Simulation summary

| compound | space group | system | functional | remark | result |
|---|---|---|---|---|---|
| Ti3WAl2C2 | P3m1 | - | HSE06 hybrid DFT | - | D(E) averaged from about 0.4 eV below to about 0.4 eV above E_F 0.275 states/eV per atom |
| V4MoPt5(110) surface | P4/mmm | thickness t = 7.6 Å | r2SCAN meta-GGA | - | surface energy σ 2.8 J/m^2 |
| TiW3 | R-3m | - | DFT (PBEsol) | - | formation energy -0.1 eV per atom |
| RhPt2B(100) surface | Pmmn | thickness t = 4.2 Å | r2SCAN+SOC | - | D(E) averaged from about 0.2 eV below to about 0.2 eV above E_F 1.089 states/eV per atom |
| CdHgZn2Sn4Sb8 | C2 | - | MACE-MPA-0 (machine-learned potential) | - | formation energy 0.0 eV per atom |
| Ti3Nb(010) surface | Amm2 | thickness t = 9.5 Å | DFT (PBEsol) | - | surface energy σ 2.0 J/m^2 |
| La2Ni4InGa3 | P-4m2 | neutral Ni-on-Ga antisite (4-fold site), 30-atom cell | MS1 | - | D(E) averaged from about 0.4 eV below to about 0.4 eV above E_F 0.760 states/eV per atom |
| Nb3Au2 | I4/mmm | Si substituting for Nb (next to 5 Au and 9 Nb), 16.7% Si | vdW-DF-cx | - | D(E) averaged from about 0.4 eV below to about 0.4 eV above E_F 0.738 states/eV per atom |
| NbSn2 | I4/mmm | (001) surface, 9.3 Å film | PET-OMat-S (machine-learned potential) | - | surface energy σ 0.8 J/m^2 |
| Ti2ZrMoSe8 | - | neutral V_Se center (next to 1 Mo and 2 Ti) in a sheet, supercell size: 24 atoms, reference: pure elements | PET-OMat-S (machine-learned potential) | - | defect formation energy 1.5 eV |
| NaCl-type AmP(001) surface | - | thickness t = 8.4 Å | DFT-LDA | - | D(E) averaged from about 0.2 eV below to about 0.2 eV above E_F 1.466 states/eV per atom; spin polarization around the Fermi energy 98.48 %; max. atomic spin moment m_s 5.775 μ_B |
| CrB-type YGe(110) surface | Cmcm | thickness t = 11.8 Å | HSE06 hybrid DFT | doubtful: it includes the strain energy of another functional's geometry | surface energy σ 1.6 J/m^2 |
| SnMoTe4 | P-6m2 | neutral V_Sn center, 24 atoms per supercell | r2SCAN+rVV10 | - | mean outward NN displacement Δr around the defect -0.281 angstrom; displacement d_max of the most displaced host atom 0.404 angstrom |
| Zr4AuGaN2(11-20) surface | P-6m2 | thickness t = 6.5 Å | HSE06 hybrid DFT | - | calculated band-gap energy 0.0 eV |
| Cd2Zn4S3Se3 | Pmm2 | Te_Se center (site 2 of 3), substitution level 1/6 | r2SCAN meta-GGA | - | substitution energy E_sub 0.7 eV |
| Mg3Co4Si4 | I-43m | Zn_Mg center, substitution level 1/12 | MACE-MPA-0 (machine-learned potential) | - | substitution energy E_sub 0.7 eV |